Simulation summary

* amorphous phase of HfAl2O5, reaction Hf-O + H2 → Hf-H + H-O of one molecule with one Hf-O bond, at one 2.09 Å bond picked for a low transition state, with the attacked Hf bonded to 6 O, and the leaving O to 2 Al and 1 Hf at angles of 99° and 111° to the bond, in the product: r²SCAN+rVV10 (remark: a learned potential made the glass; other bonds change too; the attacked bond doesn't fully break) Hf–O distance for the scissile bond (attacked to departing atom) 2.32 angstrom, d(Hf–H) between the attacked atom and the attacking atom from the molecule 2.10 angstrom, distance of the transferred hydrogen from the incoming molecule's attacking hydrogen 1.92 angstrom, internuclear distance r from the migrating H to the leaving-group O 0.97 angstrom